First-principles data

PBEsol predicts that the (010) surface of CuHgO2 (space group C2/m) (film thickness 6.0 Å) has a conduction band minimum below the vacuum level of 4.85 eV.

r²SCAN+rVV10 predicts that an atomically thin sheet of CoTeBr (space group C2/m) (thickness of 2 layers) has a conduction band minimum below the vacuum level of 4.46 eV.